| Compound | Symmetry | Case | experiment | Theory | Remark | Result |
|---|---|---|---|---|---|---|
| pyrite copper ditelluride | - | Ag at the Cu position, 1/8 substitution | - | DFT (PBE) | - | unit cell dimension a 6.702 Å; mean dopant-site bond length (CN = 6) 2.917 Å; change in cell volume per atom 2.214 % |
| Ba3SrH6N2Se12 | P-6 | P substituting for Se (2-fold site), 1 in 12 | - | DFT (PBE) | - | substitution energy E_sub 0.63 eV |
| LaLuCO | R3m | (11-20) surface, 7.1 Å film | - | DFT (r2SCAN) | - | electron affinity χ 1.82 eV |
| tetragonal ordered FeSe0.5Te0.5 | P4/nmm | 2D sheet, 3 monolayers | - | PBE+D3(BJ) | - | density of states within about 0.2 eV of the Fermi energy 0.634 states/eV per atom; spin polarization ratio near the Fermi energy 18.35 %; maximum atom-resolved spin moment 1.851 μB |
| orthorhombic CuIn4 | Ccce | (110) surface, thickness t = 11.0 Å | - | DFT (PBEsol) | - | work function 4.12 eV |
| rhombohedral ordered AlP0.5Sb0.5 | R3m | (11-20) surface, thickness t = 14.4 Å | - | hybrid DFT (HSE06) | - | ionization energy 5.20 eV |
| monoclinic Cu2OSe | C2 | Sb at the Se position, 1/8 substitution | - | DFT (LDA) | - | unit cell dimension a 4.451 Å; b lattice parameter 4.447 Å; c-axis lattice parameter 5.794 Å; mean dopant-site bond length (CN = 4) 2.543 Å; change in cell volume per atom 1.265 % |
| hexagonal LiPd | P-6m2 | neutral Li vacancy, 36-atom simulation cell | - | DFT (PBEsol) | - | average displacement of first-nearest-neighbor atoms away from the defect site -0.047 Å; maximum displacement of a host atom from its unrelaxed position 0.094 Å |
| cubic W (tungsten) | Im-3m | (111) surface, thickness t = 22.8 Å | - | rVV10 | - | density of states within about 0.2 eV of the Fermi energy 0.433 states/eV per atom |
| orthorhombic MgPb | Pmma | (100) surface, thickness t = 13.3 Å | - | r2SCAN+rVV10 | doubtful: it includes the strain energy of another functional's geometry | surface energy 0.50 J/m2 |
| WN | P63mc | - | WN (phase not stated): formation enthalpy -24 kJ/mol | DFT (PBEsol) | - | E_f -0.22 eV atom⁻¹ |
| hexagonal HfSiC2 | P6_3mc | (10-10) surface, thickness t = 5.8 Å | - | PET-OMat-S+D3(BJ) (machine-learned potential) | - | surface energy 1.75 J/m2 |
| orthorhombic ordered In0.5Ga0.5P | Pmn2_1 | - | - | CHGNet 0.3.0 (machine-learned potential) | - | V/N 23.1 A^3/atom |
| orthorhombic ordered SnS1.5Te0.5 | Ima2 | Cl at the S position (site 2 of 2), doped with 16.7% chlorine | - | DFT (PBE) | - | unit cell dimension a 7.873 Å; b lattice parameter 10.88 Å; c-axis lattice parameter 7.667 Å; mean dopant-site bond length (CN = 3) 2.845 Å; change in cell volume per atom 2.266 % |
| monoclinic Ti3WSi8 | Pm | Sn at the Si position (next to 4 Si and 4 Ti), 1/32 substitution | - | DFT (PBE) | - | density of states within about 0.4 eV of the Fermi energy 0.420 states/eV per atom |
| monoclinic Si2GeN4 | P2_1/m | (010) surface, thickness t = 7.4 Å | - | DFT (LDA) | - | mean distance to the closest neighbouring atom 1.699 Å; extent of the slab's atomic coordinates along the surface normal 6.473 Å; minimum distance between any two atoms 1.603 Å |
| Zr3Cu3PdSi2 | P-62m | - | - | DFT (PBEsol) | - | density of states within about 0.4 eV of the Fermi energy 0.497 states/eV per atom; ΔE_mix vs. P31m Zr3Cu4Si2 and P31m Zr3Pd4Si2 21.79 meV atom⁻¹ |
| rhombohedral HfZrCN | R3m | neutral N-on-C antisite, 28-atom simulation cell | - | DFT (PBEsol) | - | density of states within about 0.4 eV of the Fermi energy 0.238 states/eV per atom |
| Ni6CuIn3Au2 | Pmm2 | - | - | DFT (r2SCAN) | - | density of states within about 0.4 eV of the Fermi energy 0.641 states/eV per atom |
| monoclinic ordered NbAs0.75P0.25 | C2 | W at the Nb position (site 1 of 3), 1/16 substitution | - | DFT (r2SCAN) | - | substitution energy E_sub 1.64 eV |
| trigonal CdAl2HfO6 | P-3m1 | (11-20) surface, thickness t = 5.1 Å | - | DFT (PBE) | - | ionization energy 5.69 eV |
| Si3As4 | P-43m | - | - | revPBE+D3(BJ) | - | isotropic shear modulus μ (Hill approximation) 48.81 GPa; Hill-averaged Young's modulus 118.2 GPa; elastic stiffness c11 113.6 GPa; elastic stiffness c12 45.53 GPa; elastic stiffness c44 62.12 GPa; Hill-averaged Poisson ratio 0.211 |
| SrBiO2Br | Cmcm | (100) surface, 11.7 Å film | - | DFT (PBE) | - | mean distance to the closest neighbouring atom 2.421 Å; extent of the slab's atomic coordinates along the surface normal 12.60 Å; minimum distance between any two atoms 2.085 Å |
| monoclinic ordered Mg0.25Cd0.25Zn0.5O | Pm | N at the O position (next to 1 Cd, 2 Mg and 1 Zn), 1/16 substitution | - | AM05 | - | net spin magnetisation per cell 1 μB; maximum atom-resolved spin moment 0.508 μB |